compound & symmetry & case & theory & volume [Å³ per atom] \\
\hline
Co3Fe4 & I4/mmm & at 8 GPa & SevenNet-0 (machine-learned potential) & 10 \\
TaTiW2 & Fm-3m & - & r²SCAN & 16 \\